First-principles data

Ta2C(10-10) grown on LaP(100) by r²SCAN+rVV10 (remark: this method failed a lab check: work of separation) → work of separation 2.70 J m-2
YN(100) grown on AgInS2(110) by r²SCAN+rVV10 → work of separation 0.829 J m-2, shortest interatomic distance across the interface 2.23 angstrom, potential step due to the interface dipole -2.23 eV
W2C(010) grown on MgB7(011) by r²SCAN+rVV10 → shortest interatomic distance across the interface 1.59 angstrom, potential step due to the interface dipole -0.346 eV
I41/amd Zr9S2(001) on Cmcm TaB(010) by r²SCAN+rVV10 → work of separation 5.00 J m-2, shortest interatomic distance across the interface 2.64 angstrom, contact potential across the interface -0.759 eV
IrGe(011) on a BaSiO3(001) substrate by r²SCAN+rVV10 with HSE06 band edges (remark: this method failed a lab check: a barrier's change between two metals on one substrate) → Φ_Bn 2.45 eV, Φ_Bp 4.01 eV
junction between SrHfxTi1−xO3 (x = 0.5) and BiScO3 on SrHf0.5Ti0.5O3(001) by a dielectric-dependent hybrid with spin–orbit coupling → hole barrier from the first layer into the second layer -1.03 eV, calculated E_g(first layer) 4.73 eV, calculated E_g(second layer) 3.52 eV
OsPt on amorphous SiO2 by r²SCAN with HSE06 band edges (remark: a learned potential made the glass; doubtful) → Φ_Bp 4.51 eV
CsBr(110) on a Cu2O(110) substrate, lattice match 2 by r²SCAN+rVV10 with HSE06 band edges → hole barrier from the film into the substrate -2.22 eV, electron barrier from the substrate into the film 1.40 eV
interface between Os(0001) and La-terminated La2SiO5(010) (X1 oxyorthosilicate type) by r²SCAN+rVV10 (remark: this method failed a lab check: a work of adhesion's change between two substrates) → work of separation 1.11 J m-2, interfacial work of adhesion (bounded above by 2γ of the metal) 1.11 J m-2, θ_c 134 °
c-BN(110) grown on XeF2(101) by r²SCAN+rVV10 → work of separation 1.80 J m-2, shortest interatomic distance across the interface 1.34 angstrom, potential step due to the interface dipole -0.828 eV
P-4m2 InGaP2(100) [zincblende (110)] on P-3m1 CaMg2Sb2(0001) by r²SCAN+rVV10 → work of separation 0.893 J m-2, shortest interatomic distance across the interface 2.49 angstrom, potential step due to the interface dipole 0.980 eV
P-62m Pd2Si(10-10) on P63/mmc TiSe(10-10) by r²SCAN+rVV10 → work of separation 2.08 J m-2, shortest interatomic distance across the interface 2.55 angstrom, contact potential across the interface 0.757 eV
Pmn21 Cu2MgSiS4(010) on I-42d CuPN2(110) by r²SCAN+rVV10 with HSE06 band edges → hole barrier from the film into the substrate 0.435 eV, electron barrier from the substrate into the film 0.254 eV
interface between CuPd(110) and NaF(001) (rock salt type) by r²SCAN+rVV10 with HSE06 band edges → Φ_Bn 4.45 eV
junction between GaP and Ge on GaAs0.5P0.5(110) by HSE06 with spin–orbit coupling → hole barrier from the first layer into the second layer -1.13 eV, calculated E_g(first layer) 2.10 eV, calculated E_g(second layer) 0.556 eV [experiment: the interface of Ge with GaP: valence band offset 0.8 eV (Ge's edge is the higher, (110) face, amorphous Ge on GaP(110), photoemission)]
ZrGeTe4(010) on a SrF2(110) substrate by r²SCAN+rVV10 with HSE06 band edges → hole barrier from the film into the substrate 4.05 eV, electron barrier from the substrate into the film -4.38 eV